Calculated properties

r²SCAN+SOC predicts that LaIn2BiTe3S [No. 6] (remark: doubtful: the cell and its end members may not have kept one structure) has an enthalpy of mixing ΔH_mix from the P2/m end members LaIn2BiTe4 and LaIn2BiS4 of 18.23 meV/atom.